First-principles data

* Ca2SrSn2O7 in I4/mmm, No. 139: MACE-MPA-0 (machine-learned potential) (remark: without LO-TO splitting) maximum zone-center phonon frequency (no LO-TO splitting) 696 cm-1
* SnAlSe in P4/nmm: optPBE-vdW (remark: without LO-TO splitting) maximum zone-center phonon frequency (no LO-TO splitting) 152 cm-1
* La4RuZn in Cmmm, No. 65: PBEsol (remark: without LO-TO splitting) maximum zone-center phonon frequency (no LO-TO splitting) 145 cm-1
* SiGe7 in R3: PBEsol (remark: without LO-TO splitting) maximum zone-center phonon frequency (no LO-TO splitting) 341 cm-1